First-principles data

r2SCAN+D4 gives the (010) surface of LaBiO2Se in P21/m (8.1 Å film) a conduction band minimum below the vacuum level of 1.6 eV.
DFT (r2SCAN) predicts that a neutral zinc-on-yttrium antisite (14-fold site) in Y$_5$Zn$_2$Bi in I4/mcm (32-atom cell, from the pure elements) has a defect formation enthalpy ΔH$_f$ of 0.4 eV.
PET-OMat-S (machine-learned potential) predicts that the (001) surface of Al5Se8 in F-43m (5.2 Å film) has a surface energy per unit area of 0.0 J m⁻².
hybrid DFT (HSE06) predicts that YTlGeBr$_6$ in P312 has an a-axis lattice constant of 7.279 Å, a cell parameter along the c axis of 7.335 Å, a density of 4.171 g/cc, a mean nearest-neighbour (NN) spacing of 2.868 Å and a minimum distance between any two atoms of 2.801 Å.
hybrid DFT (HSE06) predicts that Cr substituting for Cu in chalcostibite CuSbS2 in Pnma (1 in 8) (remark: doubtful: it includes the strain energy of another functional's geometry) has a substitution energy of 0.1 eV.
DFT (r2SCAN) gives the (010) TiNb$_2$Mo$_3$ surface in Cmm2 (11.3 Å film) an E$_{vac}$ − E$_F$ of 4.5 eV.
HSEsol+SOC gives WMo$_2$VSe$_8$ in Pmm2 a D(E) averaged from about 0.4 eV below to about 0.4 eV above E$_F$ of 0.208 states/eV per atom.
DFT (r2SCAN) gives a neutral lanthanum vacancy in LaRhGa in P6$_3$/mmc (24-atom cell) (remark: doubtful: the average over energy may be far from the value at the Fermi level itself, and can even change the other way) a D(E) averaged from about 0.4 eV below to about 0.4 eV above E$_F$ of 0.663 states/eV per atom.
hybrid DFT (HSE06) gives indium substituting for iridium in Ca$_4$IrO$_6$ in R$\bar{3}$c (1 in 4) (remark: doubtful: it includes the strain energy of another functional's geometry) a substitution energy of -0.6 eV.
PET-OMat-S (machine-learned potential) gives a neutral nickel vacancy in SrNi$_2$Si in Pmmn (32-atom cell, from the pure elements) a defect formation enthalpy ΔH$_f$ of 1.0 eV.
hybrid DFT (HSE06) gives phosphorus substituting for nitrogen (site 2 of 4) in Ga$_5$N$_4$As in R3m (1 in 16) a D(E) averaged from about 0.4 eV below to about 0.4 eV above E$_F$ of 0.056 states/eV per atom.
DFT (r2SCAN) predicts that a neutral fluorine vacancy (site 2 of 3) in FrAgF$_5$ in C2/m (28-atom cell, from the pure elements) has a defect formation enthalpy ΔH$_f$ of 1.5 eV.
DFT (r2SCAN) gives CaFeCoC$_2$ in I$\bar{4}$m2 an a-axis lattice constant of 3.398 Å and a cell parameter along the c axis of 9.960 Å.
DFT (r2SCAN) gives a (110)-cut slab of K$_2$CuO$_2$ (about 11 Å thick (on the ordered crystal's own axes), with Hg for the outermost Cu) an ionization potential of 3.9 eV.
BLYP predicts that chromium substituting for tungsten (4-fold site) in La$_2$W$_3$O$_{12}$ in C2/c (1 in 6) (remark: doubtful: it includes the strain energy of another functional's geometry) has a substitution energy of 1.7 eV.
HISS+SOC predicts that a (010)-cut slab of Al$_2$Cu (about 8 Å thick ({110} on the underlying cubic axes), with Ru for the outermost Cu) (remark: doubtful) has a D(E) averaged from about 0.2 eV below to about 0.2 eV above E$_F$ of 0.258 states/eV per atom.
DFT (r2SCAN) gives a neutral indium vacancy (site 4 of 6) in In$_3$NP$_2$ in P3m1 (36-atom cell, from the pure elements) a defect formation enthalpy ΔH$_f$ of 3.9 eV.
HISS gives a 2D slab of GaSF in P3m1 (2 layers) (remark: doubtful) an ionization potential of 4.6 eV.
AM05 predicts that the (110) LaTa$_2$Fe$_3$ surface in P4/mmm (6.4 Å film) has an E$_{vac}$ − E$_F$ of 3.1 eV.
DFT (r2SCAN) gives the (11$\bar{2}$0) CdZn$_2$S$_2$Te surface in P3m1 (10.2 Å film) a conduction band minimum below the vacuum level of 3.8 eV.
DFT (r2SCAN) predicts that Cs$_2$SnBr$_4$I$_2$ in I4/mmm has a V/N of 40 Å^3/atom.
DFT (LDA) predicts that Fe substituting for Ti (site 2 of 2) in Zr4Ti3N7 in P-1 (1 in 6) has a D(E) averaged from about 0.4 eV below to about 0.4 eV above E$_F$ of 0.379 states/eV per atom, an electron spin polarization in an energy window around E$_F$ of -9.79 %, a net spin magnetization integrated over the cell of 3.284 Bohr magnetons and a maximum site-projected spin moment of 3.225 Bohr magnetons.
r2SCAN+rVV10 gives LaH2I in R-3m a V/N of 21 Å^3/atom.
HISS gives a neutral aluminum-on-titanium antisite (6-fold site) in Ti$_3$Ta$_2$Al$_2$C$_3$ in R$\bar{3}$m (40-atom cell) a D(E) averaged from about 0.4 eV below to about 0.4 eV above E$_F$ of 0.220 states/eV per atom.
OFR2 predicts that a neutral gallium vacancy (12-fold site) in ScRhGa$_5$ in P4/mmm (28-atom cell) has a D(E) averaged from about 0.4 eV below to about 0.4 eV above E$_F$ of 0.333 states/eV per atom.
PBEsol+D3(BJ) predicts that As substituting for Se in Sb2Se2Te in R-3m (1 in 14) (remark: doubtful: it includes the strain energy of another functional's geometry) has a substitution energy of 0.8 eV.
PET-MAD-S 1.6 (machine-learned potential) gives Ta4NbV3W4Mo4 in Amm2 a shear modulus (VRH average) of 67.29 GPa, a Hill Young's modulus E$_H$ of 179.8 GPa, a highest phonon frequency at q = 0 for the cell used in the calculation of 245.2 cm^-1, a mixing energy relative to TaNbWMo and TaVWMo in the Cmmm structure of 8.999 meV per atom, a Poisson's ratio ν$_H$ in the Hill approximation of 0.336 and a longitudinal acoustic velocity (polycrystalline average) of 4.486 km/s.
DFT (PBEsol) gives the (101) MgY$_5$Sc$_4$ surface in P4/mmm (10.2 Å film) an E$_{vac}$ − E$_F$ of 3.2 eV.
DFT (PBEsol) gives the (11$\bar{2}$0) ZnSe surface in R3m (4.0 Å film) a conduction band minimum below the vacuum level of 3.3 eV. Measurements on ZnSe (F-43m) find an electron affinity of 4.1 eV.
hybrid DFT (HSE06) gives K2PtCl6-type K$_2$TiCl$_6$ a ΔH$_f$ of -1.9 eV per atom. Experimentally, it has a formation enthalpy of -1747 kJ/mol.
DFT (r2SCAN) predicts that a neutral gold vacancy (site 1 of 5) in PtAu$_{15}$ in P$\bar{6}$m2 (32-atom cell) has a D(E) averaged from about 0.4 eV below to about 0.4 eV above E$_F$ of 0.290 states/eV per atom.
DFT (PBEsol) gives the (11$\bar{2}$0) Y$_2$SiSe surface in R$\bar{3}$m (6.1 Å film) a calculated energy band gap of 0.0 eV.